DFT results

Q: What does DFT-r2SCAN give for an O vacancy near the o-Hf0.5Zr0.5O2(100)/a-Al2O3 interface (0.7 Å into the amorphous Al2O3 from interface 1, total charge +2, reaction: H in the O vacancy + H on a nearby anion → the vacancy + H2) (remark: one path at one site in one model; the reactants have a lower arrangement; only H's modes are counted; not checked against measurements)?
A: The zero-point energy contribution to the forward reaction barrier for hydrogen (¹H) is -0.120 eV, the change in forward barrier height due to zero-point energy, deuterated is -0.085 eV, the ΔZPE of the reverse barrier with hydrogen is -0.028 eV, the ZPE(transition state) − ZPE(final state) for deuterium is -0.020 eV, the ZPE correction to the reaction energy (H) is -0.092 eV and the zero-point energy contribution to ΔE of reaction, with deuterium is -0.065 eV.

Q: What does DFT-r2SCAN give for an N dangling bond (backed by two Si) near the interface of nitrided SiO2 on Si0.75Ge0.25(110) strained to Si (0.3 Å into the amorphous SiO2 from interface 2, total charge 0, reaction: N• + H2 → N-H + H) (remark: one path at one site in one model; the released atom ends up bonded, not free; the reactants have a lower arrangement; only H's modes are counted; not checked against measurements)?
A: The zero-point energy contribution to the forward reaction barrier for hydrogen (¹H) is -0.097 eV, the change in forward barrier height due to zero-point energy, deuterated is -0.068 eV, the ΔZPE of the reverse barrier with hydrogen is -0.237 eV, the ZPE(transition state) − ZPE(final state) for deuterium is -0.168 eV, the ZPE correction to the reaction energy (H) is 0.141 eV and the zero-point energy contribution to ΔE of reaction, with deuterium is 0.100 eV.

Q: What does DFT-r2SCAN give for an O vacancy near the interface of amorphous HfO2 on amorphous SiO2 (2.7 Å into the amorphous HfO2 from interface 1, total charge +1, reaction: H in the O vacancy → the vacancy + H on a nearby anion) (remark: one path at one site in one model; only H's modes are counted; not checked against measurements)?
A: The zero-point energy contribution to the forward reaction barrier for hydrogen (¹H) is 0.069 eV, the change in forward barrier height due to zero-point energy, deuterated is 0.049 eV, the ΔZPE of the reverse barrier with hydrogen is -0.044 eV, the ZPE(transition state) − ZPE(final state) for deuterium is -0.031 eV, the ZPE correction to the reaction energy (H) is 0.113 eV and the zero-point energy contribution to ΔE of reaction, with deuterium is 0.080 eV.

Task: estimate the DFT-r2SCAN result for an O vacancy near the interface of Al2O3 on As-terminated In0.5Ga0.5As(001) (1.0 Å into the amorphous Al2O3 from interface 1, the upper As-terminated (001) face of In0.5Ga0.5As against Al2O3, total charge 0, reaction: the O vacancy + H2 → 2 H on its cations) (remark: one path at one site in one model; the products have a lower arrangement; only H's modes are counted; not checked against measurements).
Answer: zero-point energy contribution to the forward reaction barrier for hydrogen (¹H) -0.051 eV, change in forward barrier height due to zero-point energy, deuterated -0.036 eV, ΔZPE of the reverse barrier with hydrogen -0.081 eV, ZPE(transition state) − ZPE(final state) for deuterium -0.057 eV, ZPE correction to the reaction energy (H) 0.030 eV and zero-point energy contribution to ΔE of reaction, with deuterium 0.021 eV

Task: estimate the DFT-r2SCAN result for a Si dangling bond (backed by two O and one Si) near the interface of SiO2 on Si(001) (model 2) (0.9 Å into the amorphous SiO2 from interface 1, total charge 0, reaction: Si-H + HCl → Si-Cl + H2) (remark: one path at one site in one model; only H's modes are counted; not checked against measurements).
Answer: zero-point energy contribution to the forward reaction barrier for hydrogen (¹H) -0.074 eV, change in forward barrier height due to zero-point energy, deuterated -0.052 eV, ΔZPE of the reverse barrier with hydrogen -0.061 eV, ZPE(transition state) − ZPE(final state) for deuterium -0.043 eV, ZPE correction to the reaction energy (H) -0.013 eV and zero-point energy contribution to ΔE of reaction, with deuterium -0.009 eV

Q: What does DFT-r2SCAN give for a Si dangling bond with three Si back-bonds in the near-interface region of Si(001) covered by HfO2 (0.6 Å into the Si from interface 1, the upper (001) face of Si against HfO2, total charge 0, reaction: Si• + H2 → Si-H + H) (remark: one path at one site in one model; the released atom ends up bonded, not free; only H's modes are counted; the same calculation in HSE06 missed its lab check)?
A: The zero-point energy contribution to the forward reaction barrier for hydrogen (¹H) is -0.147 eV, the change in forward barrier height due to zero-point energy, deuterated is -0.104 eV, the ΔZPE of the reverse barrier with hydrogen is -0.131 eV, the ZPE(transition state) − ZPE(final state) for deuterium is -0.093 eV, the ZPE correction to the reaction energy (H) is -0.016 eV and the zero-point energy contribution to ΔE of reaction, with deuterium is -0.011 eV.

Task: estimate the DFT-r2SCAN result for a Si dangling bond (backed by three Si, a centre of the Pb family) near the interface of Si4O5N2 on (001)-oriented Si (0.9 Å into the Si from interface 1, total charge -1, reaction: Si-H + H in a bond of the channel → bare Si + H2) (remark: one path at one site in one model; the bonds that change differ from those named; only H's modes are counted; the same calculation in HSE06 missed its lab check).
Answer: zero-point energy contribution to the forward reaction barrier for hydrogen (¹H) -0.094 eV, change in forward barrier height due to zero-point energy, deuterated -0.066 eV, ΔZPE of the reverse barrier with hydrogen -0.097 eV, ZPE(transition state) − ZPE(final state) for deuterium -0.069 eV, ZPE correction to the reaction energy (H) 0.004 eV and zero-point energy contribution to ΔE of reaction, with deuterium 0.003 eV

Task: estimate the DFT-r2SCAN result for a Ge dangling bond (backed by two Ge and one O) near the interface of SiO2 on Ge(001) (0.6 Å into the Ge from interface 1, total charge 0, reaction: Ge• + HF → Ge-F + H) (remark: one path at one site in one model; the released atom ends up bonded, not free; the reactants have a lower arrangement; only H's modes are counted; not checked against measurements).
Answer: zero-point energy contribution to the forward reaction barrier for hydrogen (¹H) -0.160 eV, change in forward barrier height due to zero-point energy, deuterated -0.113 eV, ΔZPE of the reverse barrier with hydrogen -0.109 eV, ZPE(transition state) − ZPE(final state) for deuterium -0.077 eV, ZPE correction to the reaction energy (H) -0.050 eV and zero-point energy contribution to ΔE of reaction, with deuterium -0.036 eV

Task: estimate the DFT-r2SCAN result for V_O defect in the interface region of a-HfO2 on a-InGaZn4O7 (6.6 Å into the amorphous InGaZn4O7 from interface 2, total charge 0, reaction: the O vacancy + H2 → 2 H on its cations) (remark: one path at one site in one model; only H's modes are counted; not checked against measurements).
Answer: zero-point energy contribution to the forward reaction barrier for hydrogen (¹H) -0.131 eV, change in forward barrier height due to zero-point energy, deuterated -0.092 eV, ΔZPE of the reverse barrier with hydrogen -0.103 eV, ZPE(transition state) − ZPE(final state) for deuterium -0.073 eV, ZPE correction to the reaction energy (H) -0.028 eV and zero-point energy contribution to ΔE of reaction, with deuterium -0.020 eV

Q: What does DFT-r2SCAN give for V_O defect in the interface region of a-HfO2 on a-InGaZnO4 (0.5 Å into the amorphous InGaZnO4 from interface 2, total charge +2, reaction: H in the O vacancy + H on a nearby anion → the vacancy + H2) (remark: one path at one site in one model; the reactants have a lower arrangement; only H's modes are counted; not checked against measurements)?
A: The zero-point energy contribution to the forward reaction barrier for hydrogen (¹H) is -0.089 eV, the change in forward barrier height due to zero-point energy, deuterated is -0.063 eV, the ΔZPE of the reverse barrier with hydrogen is -0.042 eV, the ZPE(transition state) − ZPE(final state) for deuterium is -0.030 eV, the ZPE correction to the reaction energy (H) is -0.047 eV and the zero-point energy contribution to ΔE of reaction, with deuterium is -0.033 eV.

Task: estimate the DFT-r2SCAN result for an oxygen vacancy close to the interface between amorphous Al2O3 and (-201) β-Ga2O3 (3.1 Å into the amorphous Al2O3 from interface 1, total charge +1, reaction: H in the O vacancy → the vacancy + H on a nearby anion) (remark: one path at one site in one model; the reactants have a lower arrangement; only H's modes are counted, with one too many at the saddle; not checked against measurements).
Answer: zero-point energy contribution to the forward reaction barrier for hydrogen (¹H) 0.063 eV, change in forward barrier height due to zero-point energy, deuterated 0.044 eV, ΔZPE of the reverse barrier with hydrogen -0.069 eV, ZPE(transition state) − ZPE(final state) for deuterium -0.049 eV, ZPE correction to the reaction energy (H) 0.132 eV and zero-point energy contribution to ΔE of reaction, with deuterium 0.093 eV

Q: What does DFT-r2SCAN give for a Ga dangling bond (backed by three N) near the interface of Al2O3 on Al0.25Ga0.75N(0001) (0.9 Å into the Al0.25Ga0.75N from interface 1, the Ga face, (0001), of Al0.25Ga0.75N against Al2O3, total charge 0, reaction: Ga• + H2 → Ga-H + H) (remark: one path at one site in one model; only H's modes are counted; not checked against measurements)?
A: The zero-point energy contribution to the forward reaction barrier for hydrogen (¹H) is -0.155 eV, the change in forward barrier height due to zero-point energy, deuterated is -0.110 eV, the ΔZPE of the reverse barrier with hydrogen is 0.008 eV, the ZPE(transition state) − ZPE(final state) for deuterium is 0.006 eV, the ZPE correction to the reaction energy (H) is -0.164 eV and the zero-point energy contribution to ΔE of reaction, with deuterium is -0.116 eV.

Q: What does DFT-r2SCAN give for vacant O site near the junction of GeO2 with the (001) surface of Ge (0.6 Å into the amorphous GeO2 from interface 1, total charge 0, reaction: Ge-Ge + H2 → Ge-H + H-Ge) (remark: one path at one site in one model; the bonds that change differ from those named; may include a change elsewhere in the stack; only H's modes are counted; not checked against measurements)?
A: The zero-point energy contribution to the forward reaction barrier for hydrogen (¹H) is -0.032 eV, the change in forward barrier height due to zero-point energy, deuterated is -0.022 eV, the ΔZPE of the reverse barrier with hydrogen is -0.079 eV, the ZPE(transition state) − ZPE(final state) for deuterium is -0.056 eV, the ZPE correction to the reaction energy (H) is 0.047 eV and the zero-point energy contribution to ΔE of reaction, with deuterium is 0.033 eV.

Task: estimate the DFT-r2SCAN result for a dangling bond on an N atom bonded to two Si, near the Si2N2O–Si(001) interface (4.6 Å into the amorphous Si2N2O from interface 1, total charge 0, reaction: N-H + H′2 → N-H′ + HH′) (remark: one path at one site in one model; more than one step, with one saddle converged; only H's modes are counted; not checked against measurements).
Answer: zero-point energy contribution to the forward reaction barrier for hydrogen (¹H) -0.102 eV, change in forward barrier height due to zero-point energy, deuterated -0.072 eV, ΔZPE of the reverse barrier with hydrogen -0.101 eV, ZPE(transition state) − ZPE(final state) for deuterium -0.072 eV, ZPE correction to the reaction energy (H) -0.001 eV and zero-point energy contribution to ΔE of reaction, with deuterium 0.000 eV

Q: What does DFT-r2SCAN give for V_O defect in the interface region of a-HfO2 on a-In2O3 (5.4 Å into the amorphous HfO2 from interface 1, total charge 0, reaction: the O vacancy + H2 → 2 H on its cations) (remark: one path at one site in one model; may include a change elsewhere in the stack; the reactants have a lower arrangement; only H's modes are counted; not checked against measurements)?
A: The zero-point energy contribution to the forward reaction barrier for hydrogen (¹H) is -0.029 eV, the change in forward barrier height due to zero-point energy, deuterated is -0.021 eV, the ΔZPE of the reverse barrier with hydrogen is -0.060 eV, the ZPE(transition state) − ZPE(final state) for deuterium is -0.043 eV, the ZPE correction to the reaction energy (H) is 0.031 eV and the zero-point energy contribution to ΔE of reaction, with deuterium is 0.022 eV.

Task: estimate the DFT-r2SCAN result for a regular N atom near the interface of nitrided SiO2 on the polar faces of 4H-SiC (1.1 Å into the amorphous SiO2 from interface 1, the Si face, (0001), of 4H-SiC against nitrided SiO2, total charge +1, reaction: H in a bond of the channel → H on the interface's N) (remark: one path at one site in one model; the products have a lower arrangement; only H's modes are counted; not checked against measurements).
Answer: zero-point energy contribution to the forward reaction barrier for hydrogen (¹H) -0.105 eV, change in forward barrier height due to zero-point energy, deuterated -0.074 eV, ΔZPE of the reverse barrier with hydrogen -0.176 eV, ZPE(transition state) − ZPE(final state) for deuterium -0.124 eV, ZPE correction to the reaction energy (H) 0.071 eV and zero-point energy contribution to ΔE of reaction, with deuterium 0.050 eV

Task: estimate the DFT-r2SCAN result for an O vacancy near the interface of amorphous Al2O3 on amorphous In3GaZn2O8 (0.6 Å into the amorphous In3GaZn2O8 from interface 2, total charge +1, reaction: H in the O vacancy → the vacancy + H on a nearby anion) (remark: one path at one site in one model; the products have a lower arrangement; only H's modes are counted; not checked against measurements).
Answer: zero-point energy contribution to the forward reaction barrier for hydrogen (¹H) -0.069 eV, change in forward barrier height due to zero-point energy, deuterated -0.049 eV, ΔZPE of the reverse barrier with hydrogen -0.178 eV, ZPE(transition state) − ZPE(final state) for deuterium -0.126 eV, ZPE correction to the reaction energy (H) 0.109 eV and zero-point energy contribution to ΔE of reaction, with deuterium 0.077 eV

Task: estimate the DFT-r2SCAN result for an O vacancy near the interface of amorphous HfO2 on amorphous InGa3Zn2O8 (6.3 Å into the amorphous InGa3Zn2O8 from interface 1, total charge 0, reaction: the O vacancy + H2 → 2 H on its cations) (remark: one path at one site in one model; an end point may not be fully relaxed; only H's modes are counted; not checked against measurements).
Answer: zero-point energy contribution to the forward reaction barrier for hydrogen (¹H) -0.155 eV, change in forward barrier height due to zero-point energy, deuterated -0.109 eV, ΔZPE of the reverse barrier with hydrogen -0.124 eV, ZPE(transition state) − ZPE(final state) for deuterium -0.088 eV, ZPE correction to the reaction energy (H) -0.031 eV and zero-point energy contribution to ΔE of reaction, with deuterium -0.022 eV

Task: estimate the DFT-r2SCAN result for a Si dangling bond (backed by two Si and one Ge, a model of the Pb1 centre) near the interface of SiO2 on Si0.5Ge0.5(001) strained to Si (1.0 Å into the Si0.5Ge0.5 from interface 1, total charge +1, reaction: Si-H + H on an anion → bare Si + H2) (remark: one path at one site in one model; the reactants have a lower arrangement; the products have a lower arrangement; a lower spin state wasn't relaxed; only H's modes are counted; the same calculation in HSE06 missed its lab check).
Answer: zero-point energy contribution to the forward reaction barrier for hydrogen (¹H) -0.114 eV, change in forward barrier height due to zero-point energy, deuterated -0.081 eV, ΔZPE of the reverse barrier with hydrogen 0.001 eV, ZPE(transition state) − ZPE(final state) for deuterium 0.001 eV, ZPE correction to the reaction energy (H) -0.116 eV and zero-point energy contribution to ΔE of reaction, with deuterium -0.082 eV

Task: estimate the DFT-r2SCAN result for V_O defect in the interface region of a-Al2O3 on a-SiO2 (2.1 Å into the amorphous Al2O3 from interface 1, total charge +1, reaction: H in the O vacancy → the vacancy + H on a nearby anion) (remark: one path at one site in one model; the products have a lower arrangement; only H's modes are counted; not checked against measurements).
Answer: zero-point energy contribution to the forward reaction barrier for hydrogen (¹H) -0.068 eV, change in forward barrier height due to zero-point energy, deuterated -0.048 eV, ΔZPE of the reverse barrier with hydrogen -0.142 eV, ZPE(transition state) − ZPE(final state) for deuterium -0.101 eV, ZPE correction to the reaction energy (H) 0.075 eV and zero-point energy contribution to ΔE of reaction, with deuterium 0.053 eV

Q: What does DFT-r2SCAN give for Si DB with Si_2O backbonding near the interface of HfO2/SiO2/Si(001) (0.6 Å into the Si from interface 1, the upper (001) face of Si against SiO2, total charge 0, reaction: Si-H + HF → Si-F + H2) (remark: one path at one site in one model; only H's modes are counted; not checked against measurements)?
A: The zero-point energy contribution to the forward reaction barrier for hydrogen (¹H) is -0.082 eV, the change in forward barrier height due to zero-point energy, deuterated is -0.058 eV, the ΔZPE of the reverse barrier with hydrogen is 0.039 eV, the ZPE(transition state) − ZPE(final state) for deuterium is 0.028 eV, the ZPE correction to the reaction energy (H) is -0.121 eV and the zero-point energy contribution to ΔE of reaction, with deuterium is -0.085 eV.

Task: estimate the DFT-r2SCAN result for an As dangling bond (backed by two Ga and one As) near the interface of Al2O3 on As-terminated GaAs(001) (1.6 Å into the GaAs from interface 2, the lower As-terminated (001) face of GaAs against Al2O3, total charge 0, reaction: among the atoms of As• + H2O, a step that breaks Ga-As and O-H and forms As-H and Ga-O) (remark: one path at one site in one model; a more direct path may be much lower; only H's modes are counted; not checked against measurements).
Answer: zero-point energy contribution to the forward reaction barrier for hydrogen (¹H) -0.165 eV, change in forward barrier height due to zero-point energy, deuterated -0.116 eV, ΔZPE of the reverse barrier with hydrogen -0.058 eV, ZPE(transition state) − ZPE(final state) for deuterium -0.041 eV, ZPE correction to the reaction energy (H) -0.107 eV and zero-point energy contribution to ΔE of reaction, with deuterium -0.075 eV

Task: estimate the DFT-r2SCAN result for a Ga dangling bond back-bonded to three N atoms near the interface of SiO2 on the polar faces of GaN (0.7 Å into the GaN from interface 1, the Ga face, (0001), of GaN against SiO2, total charge 0, reaction: Ga• + H2 → Ga-H + H) (remark: one path at one site in one model; the released atom ends up bonded, not free; only H's modes are counted; not checked against measurements).
Answer: zero-point energy contribution to the forward reaction barrier for hydrogen (¹H) -0.101 eV, change in forward barrier height due to zero-point energy, deuterated -0.071 eV, ΔZPE of the reverse barrier with hydrogen -0.124 eV, ZPE(transition state) − ZPE(final state) for deuterium -0.088 eV, ZPE correction to the reaction energy (H) 0.023 eV and zero-point energy contribution to ΔE of reaction, with deuterium 0.016 eV

Task: estimate the DFT-r2SCAN result for a near-interface N dangling bond back-bonded to three Ga for Si3N4 on polar GaN faces (0.8 Å into the GaN from interface 2, the N face, (000-1), of GaN against Si3N4, total charge 0, reaction: N-H + H′2 → N-H′ + HH′) (remark: one path at one site in one model; an end point may not be fully relaxed; more than one step, with one saddle converged; the path dips below its start; only H's modes are counted; not checked against measurements).
Answer: zero-point energy contribution to the forward reaction barrier for hydrogen (¹H) -0.152 eV, change in forward barrier height due to zero-point energy, deuterated -0.107 eV, ΔZPE of the reverse barrier with hydrogen -0.152 eV, ZPE(transition state) − ZPE(final state) for deuterium -0.108 eV, ZPE correction to the reaction energy (H) 0.000 eV and zero-point energy contribution to ΔE of reaction, with deuterium 0.000 eV